DFT (r2SCAN) run on RuNiCuAl₂ (I4mm) finished: density of states within about 0.2 eV of the Fermi level = 0.419 states/eV per atom
DFT (PBEsol) run on NbPdSi (Pnma), (010) face, 9.4 Å thick film finished: density of states within about 0.2 eV of the Fermi level = 0.750 states/eV per atom
DFT (LDA) run on Rh3Cu (R-3m), (11-20) surface, 6.7 Å film finished: density of states within about 0.2 eV of the Fermi level = 1.590 states/eV per atom
r²SCAN+rVV10 run on Ru2CoNi2Al3 (R3m) finished: density of states within about 0.2 eV of the Fermi level = 0.562 states/eV per atom, spin polarisation near the Fermi level = -55.79 %, largest spin moment on one atom = 2.171 μB
MS1 run on LaFeCN (P4/nmm), (100) face, 5.4 Å thick film finished: density of states within about 0.2 eV of the Fermi level = 0.388 states/eV per atom, spin polarisation near the Fermi level = 22.19 %, largest spin moment on one atom = 2.422 μB
hybrid DFT (HSE06) run on Hf₂RuSi₂ (P4/mbm), (100) face, 12.5 Å thick film finished: density of states within about 0.2 eV of the Fermi level = 0.404 states/eV per atom
DFT (r2SCAN) run on ScTi3 (Cmcm), (001) surface, 4.7 Å film finished: density of states within about 0.2 eV of the Fermi level = 1.469 states/eV per atom
hybrid DFT (HSE06) run on Sc4RhCu2Ga (R-3m), (10-10) surface, 5.3 Å film finished: density of states within about 0.2 eV of the Fermi level = 0.595 states/eV per atom
hybrid DFT (HSE06) run on RbKN₄ (C2/m), (010) face, 6.7 Å thick film finished: density of states within about 0.2 eV of the Fermi level = 0.579 states/eV per atom
hybrid DFT (HSE06) run on La₄Ga₂Al (R-3m) finished: density of states within about 0.2 eV of the Fermi level = 0.854 states/eV per atom
hybrid DFT (HSE06) run on Hf₂TiNi₂ (Immm), (001) face, 12.6 Å thick film finished: density of states within about 0.2 eV of the Fermi level = 0.846 states/eV per atom
r²SCAN+rVV10 run on CrRh₅ (P-62m), (10-10) face, 8.0 Å thick film finished: density of states within about 0.2 eV of the Fermi level = 1.492 states/eV per atom
AM05 run on BaAu₃Ge (I4mm), (100) face, 9.5 Å thick film finished: density of states within about 0.2 eV of the Fermi level = 0.457 states/eV per atom
hybrid DFT (HSE06) run on Fe₆Ga (R-3m), (10-11) face, 10.2 Å thick film finished: density of states within about 0.2 eV of the Fermi level = 0.294 states/eV per atom, spin polarisation near the Fermi level = -26.27 %, largest spin moment on one atom = 3.171 μB
DFT (PBEsol) run on HfNiP (P6₃/mmc), (11-20) face, 7.4 Å thick film finished: density of states within about 0.2 eV of the Fermi level = 0.658 states/eV per atom
DFT (PBEsol) run on TiTa (Cmmm), (010) face, 8.0 Å thick film finished: density of states within about 0.2 eV of the Fermi level = 1.580 states/eV per atom
hybrid DFT (HSE06) run on WCo2Al (P4/mmm), (110) surface, 7.6 Å film finished: density of states within about 0.2 eV of the Fermi level = 0.497 states/eV per atom
DFT (PBEsol) run on MgPt₃Ga₃ (R-3), (0001) face, 11.5 Å thick film (remark: doubtful) finished: density of states within about 0.2 eV of the Fermi level = 0.311 states/eV per atom
DFT (r2SCAN) run on Y₃AuAl₃Ge₂ (P-62m), (10-10) face, 18.1 Å thick film finished: density of states within about 0.2 eV of the Fermi level = 0.422 states/eV per atom
HISS+SOC run on La₂Pd₂Cu (Immm), (100) face, 6.8 Å thick film finished: density of states within about 0.2 eV of the Fermi level = 0.677 states/eV per atom
DFT (PBEsol) run on CrP (I41md), (100) surface, 10.5 Å film (remark: doubtful) finished: density of states within about 0.2 eV of the Fermi level = 0.782 states/eV per atom, spin polarisation near the Fermi level = 9.62 %, largest spin moment on one atom = 2.695 μB
r²SCAN+rVV10 run on Ti3Ga2N (P4132), (001) surface, 10.2 Å film finished: density of states within about 0.2 eV of the Fermi level = 0.669 states/eV per atom
hybrid DFT (HSE06) run on Pt3AgCu8 (C2/m), (001) surface, 12.8 Å film (remark: doubtful) finished: density of states within about 0.2 eV of the Fermi level = 0.236 states/eV per atom
HISS run on Mg₂Zn₃Ga₄ (Fmmm), (110) face, 4.4 Å thick film (remark: doubtful: the cells may differ in a second way, such as a distortion that only some of them made, so their differences needn't come from the stated change) finished: density of states within about 0.2 eV of the Fermi level = 0.218 states/eV per atom
DFT (PBEsol) run on Fe₅Co₃Pt₂ (P4/mmm), (101) face, 10.8 Å thick film finished: density of states within about 0.2 eV of the Fermi level = 0.744 states/eV per atom, spin polarisation near the Fermi level = -46.37 %, largest spin moment on one atom = 3.031 μB
DFT (PBEsol) run on Mn₂CoSb (F-43m), (110) face, 6.3 Å thick film (remark: doubtful) finished: density of states within about 0.2 eV of the Fermi level = 1.145 states/eV per atom, spin polarisation near the Fermi level = -15.34 %, largest spin moment on one atom = 3.268 μB
DFT (r2SCAN) run on K3Sb2 (C2/c) finished: density of states within about 0.2 eV of the Fermi level = 0.782 states/eV per atom
DFT (PBEsol) run on Ti₂Nb₂In (C2/m), (010) face, 11.1 Å thick film finished: density of states within about 0.2 eV of the Fermi level = 1.258 states/eV per atom
DFT (r2SCAN) run on Au₂GaSn₂ (Cmc2₁), (010) face, 19.4 Å thick film finished: density of states within about 0.2 eV of the Fermi level = 0.271 states/eV per atom
r²SCAN+rVV10 run on ZrTiN (C2/m), (010) surface, 4.7 Å film finished: density of states within about 0.2 eV of the Fermi level = 0.748 states/eV per atom
DFT (r2SCAN) run on CrRh₃ (I4/mmm), (100) face, 5.6 Å thick film (remark: doubtful) finished: density of states within about 0.2 eV of the Fermi level = 1.132 states/eV per atom, spin polarisation near the Fermi level = 32.58 %, largest spin moment on one atom = 3.468 μB
r²SCAN-L run on PdIn₄ (P4/nbm) finished: density of states within about 0.2 eV of the Fermi level = 0.385 states/eV per atom